{"compound": "GST124", "system": "free-standing 2D crystal, -1% uniaxial strain in its plane, at right angles to a shortest lattice vector", "method": "r2SCAN meta-GGA", "remark": "doubtful", "electron affinity [eV]": 4.14}